{"compound": "Mg7Ga", "space_group": "P-6m2", "method": "SCAN", "N(E) within ~0.2 eV of EF [states/eV per atom]": 0.398}